First-principles data

A (010) slab of wurtz-stannite CdAg₂GeS₄ (Ag₂S₂ termination above GeS, from the bulk band edges) was studied in HSE06, where its ionization potential equals 6.12 eV.
A (001) slab of celestine (SrSO₄) (O termination above O and Sr, from the bulk band edges) was studied in r2SCAN, where its ionization potential equals 7.81 eV.
The (110) surface of half-Heusler ScPdSb (F-43m) (ending in ScPdSb over ScPdSb, from the bulk band edges) was studied in r2SCAN, where its ionization potential equals 3.95 eV.
Within HSE06, the (110) surface of ZrVO4 (C2/m) (ending in O over O and V, from the bulk band edges) is found to have an ionization potential of 6.83 eV.
A (101̄) slab of Sb₃AsTe₆ (P2₁/m, monoclinic) (Te termination above As, Te and Sb, from the bulk band edges) was studied in r²SCAN+rVV10, where its ionization potential equals 4.80 eV.
A (001) slab of ε-MoO₃ (O termination above Mo, from the bulk band edges) was studied in HSE06, where its ionization potential equals 9.61 eV. Experiment gives MoO3 (Pnma) an ionisation energy of 9.5 eV.
Within r2SCAN, a (112̄) slab of VTaO₅ (P2₁/c, monoclinic) (2 O termination above a half layer of O and 2 V, from the bulk band edges) is found to have an ionization potential of 9.48 eV.
A (101̄4) slab of ordered Mg₀.₅Zn₀.₅Se₀.₅S₀.₅ (R3m, rhombohedral) (Zn termination above SeS, from the bulk band edges) was studied in r2SCAN, where its ionization potential equals 6.04 eV.